Computed values

1. N$_3$Sc$_2$Zr$_2$ (C2/m): HISS+SOC computed band gap 0.00 eV
2. Ga$_{13}$Mg$_3$ (Amm2), neutral vacancy on the Ga sublattice (site 1 of 7), Mg-rich limit, 32-atom supercell: MS-B86bl (remark: doubtful: it includes the strain energy of another functional's geometry) formation energy 0.45 eV
3. Li4SrAs2 (R-3m), (11-20) surface, 8.7 Å film: DFT-LDA computed band gap 1.06 eV
4. Hg$_2$STe$_5$Zn$_4$ (Cm), neutral Hg-on-Zn antisite defect (site 4 of 4), 36 atoms per supercell, pure elements as reference: HSE (remark: doubtful: it includes the strain energy of another functional's geometry) formation energy 0.87 eV